Simulation summary

| Formula | Symmetry | Case | Theory | Result |
|---|---|---|---|---|
| Cd4ZnO5 | I4 | - | r2SCAN | √⟨u²⟩ per Cartesian component for Cd at 0 K 0.036 angstrom; √⟨u²⟩ per Cartesian component for Zn at 0 K 0.045 angstrom; √⟨u²⟩ per Cartesian component for O at 0 K 0.061 angstrom |
| C | Fd-3m | Zn on C's site | r2SCAN with HSE06 band edges | (-2/-1) CTL above the VBM 3.22 eV; (-2/-1) CTL below the CBM 2.08 eV |